First-principles data

* Au2LaSi2 (I4/mmm), point defect La_Au⁰, 25-atom simulation cell: revPBE DOS near EF (about ±0.4 eV) 0.314 states/eV per atom
* NiPd (P-6m2): PBE magnetic moment 0.6 μB/atom